Simulation summary

1. [Y(H2O)8]³⁺(aq) + F⁻(aq) ⇌ [YF(H2O)7]²⁺(aq) + H2O: LC-ωPBE-D3(BJ)/SMD//B3LYP-D4 with no outer waters (remark: the same calculation in ωB97M-V/SMD missed its lab check; the method's mean absolute error on like measurements is 8.8 log units) base-10 logarithm of the binding constant K at 25 °C 17.4
2. the aqueous equilibrium [In(H2O)6]³⁺ + HPO4²⁻ ⇌ [In(HPO4)(H2O)5]⁺ + H2O, ligand, in any protonation state: phosphate: ωB97M-V/C-PCM//B3LYP-D4 with no outer waters (remark: the same calculation in ωB97M-V/SMD missed its lab check) base-10 logarithm of the binding constant K at 25 °C 36.4
3. C3H2O4²⁻ coordination to aqueous [Cu(H2O)4]⁺ forming [Cu(C3H2O4)(H2O)2]⁻ with loss of 2 H2O, ligand, in any protonation state: malonate: PBE0-D3(BJ)/SMD//B3LYP-D4 with 12 explicit outer waters (remark: the same calculation in ωB97M-V/SMD missed its lab check; the method's mean absolute error on like measurements is 2.2 log units) base-10 logarithm of the binding constant K at 25 °C 4.2
4. aqueous-phase reaction of [Sc(HO2)2(H2O)4]⁺ with HO2⁻ giving [Sc(HO2)3(H2O)3] + H2O, ligand, in any protonation state: peroxide: DLPNO-CCSD(T)/CBS//B3LYP-D4 plus ωB97M-V/SMD solvation with no outer waters (remark: the same calculation in ωB97M-V/SMD missed its lab check; the method's mean absolute error on like measurements is 9.5 log units) base-10 logarithm of the binding constant K at 25 °C 11.1
5. [Co(H2O)6]^3+ + NO3^- <=> [Co(NO3)(H2O)5]^2+ + H2O (aqueous), ligand, in any protonation state: nitrate: DLPNO-CCSD(T)/CBS//B3LYP-D4 plus ωB97M-V/SMD solvation with no outer waters (remark: the same calculation in ωB97M-V/SMD missed its lab check; the method's mean absolute error on like measurements is 9.5 log units) base-10 logarithm of the binding constant K at 25 °C 7.8
6. [Mg(H2O)6]²⁺ + H3SiO4⁻ = [Mg(H3SiO4)(H2O)5]⁺ + H2O (aqueous), ligand, in any protonation state: silicate: PBE0-D3(BJ)/SMD//B3LYP-D4 with 12 explicit outer waters (remark: the same calculation in ωB97M-V/SMD missed its lab check; the method's mean absolute error on like measurements is 2.2 log units) base-10 logarithm of the binding constant K at 25 °C 1.8
7. [Pt(H2O)4]²⁺ + C3H3N2⁻ = [Pt(C3H4N2)(OH)(H2O)2]⁺ + H2O (aqueous), ligand, in any protonation state: imidazole: r2SCAN-D4/SMD//B3LYP-D4 with 12 explicit outer waters (remark: the same calculation in ωB97M-V/SMD missed its lab check; the method's mean absolute error on like measurements is 1.9 log units) base-10 logarithm of the binding constant K at 25 °C 26.6
8. the aqueous equilibrium [Cu(H2O)6]²⁺ + C4H4NO2⁻ ⇌ [Cu(C4H4NO2)(H2O)4]⁺ + 2 H2O, ligand, in any protonation state: succinimidate: ωB97M-V/C-PCM//B3LYP-D4 with no outer waters (remark: the same calculation in ωB97M-V/SMD missed its lab check) base-10 logarithm of the binding constant K at 25 °C 17.9
9. the aqueous equilibrium [Cu(H2O)6]²⁺ + CH5N ⇌ [Cu(CH5N)(H2O)5]²⁺ + H2O, ligand, in any protonation state: methylamine: PBE0-D3(BJ)/SMD//B3LYP-D4 with 12 explicit outer waters (remark: the same calculation in ωB97M-V/SMD missed its lab check; the method's mean absolute error on like measurements is 2.2 log units) base-10 logarithm of the binding constant K at 25 °C 7.9
10. uptake of dissolved NH2OH by the aqueous [Cu(H2O)4]⁺ cation to form [Cu(NH2OH)(H2O)3]⁺ with loss of one H2O, ligand, in any protonation state: hydroxylamine: ωB97M-V/SMD//B3LYP-D4 with 12 explicit outer waters (remark: this method missed its lab check; the method's mean absolute error on like measurements is 1.8 log units) base-10 logarithm of the binding constant K at 25 °C 5.3, standard Gibbs free energy of reaction at 25 °C -30.2 kJ mol⁻¹
11. aqueous equilibrium [Ce(H2O)9]⁴⁺ + HPO4²⁻ ⇌ [Ce(H2PO4)(OH)(H2O)6]²⁺ + 2 H2O, ligand, in any protonation state: phosphate: LC-ωPBE-D3(BJ)/SMD//B3LYP-D4 with no outer waters (remark: the same calculation in ωB97M-V/SMD missed its lab check; the method's mean absolute error on like measurements is 8.8 log units) base-10 logarithm of the binding constant K at 25 °C 33.1
12. substitution of C2H3N3 for H2O in aqueous [Pb(H2O)6]²⁺ to form [Pb(C2H3N3)(H2O)5]²⁺, ligand, in any protonation state: 1,2,4-triazole: ωB97M-V/SMD//B3LYP-D4 with no outer waters (remark: this method missed its lab check; the method's mean absolute error on like measurements is 8.1 log units) base-10 logarithm of the binding constant K at 25 °C -1.2, standard Gibbs free energy of reaction at 25 °C 7.0 kJ mol⁻¹